First-principles data

Formula & System & Theory & Isotropic ¹⁷O hyperfine constant A_iso [MHz] & Uniaxial hyperfine constant b of the oxygen-17 nucleus (A∥ = a + 2b) [MHz] & Local spin population from Voronoi analysis [electrons] \\
\hline
alpha-Al₂O₃ & N_{O}–Cuᵢ pair, charge +2, spin 1, about C1 symmetry, nucleus: O with 4 Al at 1.90 to 2.09 Å and 1 Cu at 1.94 Å, 1.94 Å from the atom with the most spin, mean of 2 alike & PBEsol on HSE06 geometries & -17.5 & -13.0 & 0.150 \\